{"compound": "ordered AlSb0.75P0.25", "space_group": "Amm2, No. 38", "system": "Imm2-ordered", "method": "SevenNet-0 (machine-learned potential)", "ΔE relative to the P-43m configuration [meV per atom]": 3.464}